At the HSE06 on r2SCAN geometries level, a Zn atom (bonded to 4 O; 2.77 Å from the defect) at interstitial H (charge -1; as a hydroxyl; nearest metals In at 2.5 Å, Zn at 2.6 Å, In at 2.8 Å, Zn at 2.8 Å and Zn at 2.8 Å) in a-InGaZnO4 (low density, 4.75 g/cc) (remark: such values missed their lab check; a learned potential made the glass; metals trap two of the electrons, and in HSE06 such forms are almost never as stable as charge +1; includes a lasting rearrangement of the glass) shows a ⁶⁷Zn quadrupole coupling constant (C_Q) of -14.6 MHz. At the rev-vdW-DF2 on r2SCAN+rVV10 geometries level, the reaction Si-CH3 + HCl → Si-Cl + CH4 of one molecule with one Si-CH3 bond in Si27C18O45H54 supercell representing low-k OSG (SiCOH) with 2 terminal methyls per 3 Si (one bond chosen as representative, 1.84 Å long, coordination 3 O + 1 C at the attacked Si and 3 H + 1 Si at the leaving C, angles to the bond at that C 107°, 112°, 113°) (remark: barely checked against measurements; the glass is a bond-switching model; probably about 0.2 eV too low, to judge by coupled cluster on molecules) shows a TS energy (relative to the isolated molecule and bare glass) of 1.63 eV and an activation barrier ΔE‡ referenced to the molecule's most stable precursor state at the bond of 1.57 eV. At the r2SCAN+rVV10 level, an unsupported 5-cation-layer HfO2 (111) slab cleaved from the centrosymmetric orthorhombic Pbcn phase (indices referred to a 4.9 × 5.7 × 5.2 Å cell, in-plane lattice parameters optimized, as-cut areas used, clean surfaces) (remark: not checked against measurements; the film left that phase as it relaxed, and what it became depends on the search) shows a lower principal in-plane strain from the bulk's lattice (positive if tensile) of -3.85 %, a higher principal in-plane strain from the bulk's lattice (positive if tensile) of 2.77 % and an energy gained by relaxing the in-plane lattice of 127.1 meV per cation. According to RPBE on r2SCAN geometries, shear displacement of 1/3[11-20] across the (0001) slip plane in hexagonal Ti2AlN (space group #194) (slip between atomic layers separated by 2.24 Å) (remark: not checked against measurements) has an unstable stacking fault energy γ_usf with relaxation only normal to the slip plane of 1560 mJ/m².